First-principles data

zinc-blende GaAs (F-43m), Si_Ga–C_As pair, trigonal C_3v center, charge q = 0 by PBEsol at r2SCAN's lattice → defect bond length d_C-Si from a single-k-point calculation in the 64-site supercell 1.919 Å